First-principles data

[r2SCAN+rVV10] CuMoTeO6 [P21212], at 300 K: median phonon MFP for thermal transport = 11 nm, median phonon group velocity (heat-carrying modes) = 2.2 km/s, median lifetime of heat-carrying phonons = 5.2 ps
[r²SCAN] ZnS [P3m1], at 300 K: median phonon MFP for thermal transport = 290 nm, median phonon group velocity (heat-carrying modes) = 2.5 km/s, median lifetime of heat-carrying phonons = 100 ps
[r²SCAN] Ba3B6O11(OH)2 [Pc], at 600 K: median phonon MFP for thermal transport = 1.9 nm, median phonon group velocity (heat-carrying modes) = 2.7 km/s, median lifetime of heat-carrying phonons = 0.90 ps
[r²SCAN] BaGe4O9 [P321], at 300 K: median phonon MFP for thermal transport = 25 nm, median phonon group velocity (heat-carrying modes) = 2.3 km/s, median lifetime of heat-carrying phonons = 9.3 ps